DFT results

| Compound | Space group | Functional | Result | observed |
|---|---|---|---|---|
| FePd6Ag | P4/mmm | r2SCAN | Bader volume averaged over Fe sites 10.6 Å3; Bader volume averaged over Pd sites 15.6 Å3; Bader volume averaged over Ag sites 15.1 Å3 | - |
| Cs$_{2}$Pd$_{3}$S$_{4}$ | P6$_{3}$/mmc, No. 194 | r2SCAN+rVV10 | m$_{h}$* (ab plane) 7.8 m0; hole effective mass along the c axis 41 m0 | - |
| LaPt$_{4}$Zn | Cmmm, No. 65 | r2SCAN | cell volume per atom 18 Å³/atom | - |
| Na$_{3}$PaPu$_{2}$Se$_{6}$ | C2/m, No. 12 | r2SCAN+rVV10 | μ_0M_s 0.44 T; P(E$_{F}$) 100 % | - |
| Pd$_{12}$ZnBi$_{3}$ | P4/mmm, No. 123 | r2SCAN | electronic density of states at the Fermi level N(E$_{F}$) 0.25 per eV per atom | - |
| FrAg$_{3}$S$_{2}$ | P$\bar{3}$m1, No. 164 | r2SCAN+rVV10 shifted to the HSE06 gap | ordinary refractive index at 589 nm 2.41; refractive index n in the crystallographic c direction at λ = 589 nm 2.24 | - |
| VPd2Au | Cmcm | r2SCAN | highest spin moment in any atom-centred sphere 2.05 μ_B | - |
| Na$_{3}$B$_{7}$O$_{12}$ | P$\bar{1}$, No. 2 | r2SCAN | shear modulus 28.0 GPa; Young's modulus of elasticity 68.2 GPa; transverse contraction ratio 0.22; density 2.40 g/cm3; bulk modulus under hydrostatic loading 30.3 GPa; A$_{U}$ 3.5 | (Na2O)0.30(B2O3)0.70 (alloy, amorphous): density = 2.34 g/cm³ (annealed glass, batch composition, Archimedes in kerosene) |
| Cu$_{2}$ScCrO$_{4}$ | P$\bar{3}$m1, No. 164 | r2SCAN+U | K/μ 2.90; longitudinal elastic wave velocity (v$_{l}$) 6.83 km s⁻¹; transverse sound velocity 3.32 km s⁻¹; average acoustic velocity 3.73 km s⁻¹; Debye temperature (Θ$_{D}$) 487 K; minimum phonon thermal conductivity 1.4 W/(m·K) | - |
| ZrTi$_{2}$Fe | P4/mmm, No. 123 | r2SCAN | d$_{NN}$(Ti–Fe) 2.59 Å; d$_{NN}$(Zr–Ti) 3.06 Å | - |
| LaBr$_{2}$F | P6$_{3}$/mmc, No. 194 | r2SCAN+rVV10 shifted to the HSE06 gap | long-wavelength refractive index 1.88; ε$_{inf}$ 3.54; real part of the complex refractive index at 589 nm 1.92; double refraction at long wavelengths 0.006; birefringence (λ = 589 nm) 0.004; Abbe coefficient 31 | - |
| NaTlOsCl$_{6}$ | C2, No. 5 | r2SCAN+rVV10 shifted to the HSE06 gap | computed absorption threshold measured from the band-gap energy 0.13 eV; threshold energy for direct absorption of 10 per micrometer 2.63 eV; α at 589 nm (direct transitions only) 3.7 per μm; theoretical maximum power conversion efficiency of a 0.5 μm thick solar cell from direct absorption 20.1 % | - |